First-principles data

1. CdHgBr2I2 (space group No. 115), -3% biaxial strain in the (001) plane: PBE+D3(BJ) (001) out-of-plane strain 4.404 %
2. Sn2S3Se (space group No. 156), -1% biaxial strain in the (0001) plane: PBE0@PBE calculated bandgap 2.12 eV